| Crystal | System | Method | Remark | Result |
|---|---|---|---|---|
| α-cristobalite SiO2(101) with 4.9 single silanols per nm² | reaction O-GeH3* + NH3 → O-GeH2(NH2)* + H2 (co-reactant's ligand exchange; following O-H* + Ge2H6 → O-GeH3* + GeH4; the grafted Ge is bonded to one O of the surface; GeH3 = germyl), 1.63 nm² cell | transition-state theory on RPBE//r²SCAN+rVV10 | r2SCAN+rVV10 missed its lab check on barriers | base-10 logarithm of the forward reaction rate (s⁻¹ per vacant site) for the gaseous reactant at 1 Torr and 100 °C -22.0; base-10 logarithm of the forward reaction rate (s⁻¹ per vacant site) for the gaseous reactant at 1 Torr and 200 °C -17.3; base-10 logarithm of the forward reaction rate (s⁻¹ per vacant site) for the gaseous reactant at 1 Torr and 300 °C -14.2; base-10 logarithm of the forward reaction rate (s⁻¹ per vacant site) for the gaseous reactant at 1 Torr and 400 °C -12.0; log10(k/s⁻¹) from the adsorbed state at 100 °C -16.0; log10(k/s⁻¹) from the adsorbed state at 200 °C -10.5 |
| Y,P co-doped antipolar orthorhombic Pbca HfO$_{2}$ with 6.25% Y and 6.25% P on the cation sites | stress-free, one quasi-random Hf28Y2P2O64 cell | GGA-PBEsol | not checked against measurements | energy referenced to the polar Pca21 structure 11.8 meV per formula unit |
| polar orthorhombic (Pca21) ZrO$_{2}$ with Be on 3.12% of the cation sites and compensating vacancies on 1.56% of the O sites | (001) film at -2% biaxial strain, one quasi-random Zr31BeO63 cell, uniform polarization reversal through the tetragonal structure | r²SCAN+rVV10 | this method missed its lab check; the path passes a structure below both polar states; real films switch at far lower fields | intrinsic switching field from the maximum slope of the energy path, forward 8.7 MV/cm; ideal coercive field from the steepest point of the switching energy profile, backward 11.3 MV/cm |
| t-HfO$_{2}$:Sr (P42/nmc) with 6.25% Sr on the cation sublattice and 3.12% charge-compensating V_O on the O sublattice | clamped to the polar phase's (111) plane at +2% biaxial strain, in its own lowest orientation, one quasi-random Hf30Sr2O62 cell | r²SCAN+rVV10 | the tetragonal cell is distorted, and is tetragonal only on average | mean bond length around Sr 2.481 Å |